formula	system	method	local magnetic moment in the atomic spheres of the Ni at 13.19 fs [μ_B]	local magnetic moment in the atomic spheres of the Ni at 24.08 fs [μ_B]	local magnetic moment in the atomic spheres of the Ni at 38.38 fs [μ_B]	local magnetic moment in the atomic spheres of the Ni at 51.74 fs [μ_B]	local magnetic moment in the atomic spheres of the Ni at 71.09 fs [μ_B]	local magnetic moment in the atomic spheres of the Ni at 94.34 fs [μ_B]
bare NiAl(110) slab	recoil ejection of Ni from the surface, single MD trajectory, 6.227 eV outward normal recoil of Ni (4 Ni-Ni, 6 Ni-Al surface bonds, depth 0.17 Å below the top atom), cell area 0.92 nm², 0 K	r2SCAN molecular dynamics	0.00	0.00	0.90	0.99	1.07	1.40